Calculated properties

When the reaction Ir(CH2CHCHCH2)(Cp)* → Ir(CH2CHCCH2)(Cp)* + H* on Ir(111) precovered with 1.9 (Cp) per nm² (1.61 nm² cell) is calculated with harmonic transition-state theory on rev-vdW-DF2 (remark: this method missed its lab check on clean surfaces' barriers; the layer has a lower arrangement that the search missed; may be too fast, as any rise to the separated fragments isn't counted), the log10 of the forward rate constant in s⁻¹ (200 °C) is 10.8, the log10 of the forward rate constant in s⁻¹ (300 °C) is 11.1 and the log10 of the forward rate constant in s⁻¹ (400 °C) is 11.4. When the reaction Rh(C2H4)2(Cp)* → Rh(C2H4)(Cp)* + C2H4* on Rh(211) precovered with 7.9 NH per nm² (1.78 nm² cell) is calculated with harmonic transition-state theory on RPBE//rev-vdW-DF2 (remark: the layer rearranges into a higher form than its reference, and a lower one may exist; may be too fast, as any rise to the separated fragments isn't counted; the reactant is unbound in this method, so this means little), the log10 of the forward rate constant in s⁻¹ (200 °C) is -17.1, the log10 of the forward rate constant in s⁻¹ (300 °C) is -12.2 and the log10 of the forward rate constant in s⁻¹ (400 °C) is -8.8. When the loss of one O atom from adsorbed N2O to the Ru(0001) surface, leaving N2* and O*, at a CO precoverage of 9.8 per nm² (1.02 nm² cell) is calculated with harmonic transition-state theory on RPBE//rev-vdW-DF2 (remark: the reactant is unbound in this method, so this means little), the log10 of the forward rate constant in s⁻¹ (200 °C) is 2.6, the log10 of the forward rate constant in s⁻¹ (300 °C) is 4.2 and the log10 of the forward rate constant in s⁻¹ (400 °C) is 5.4.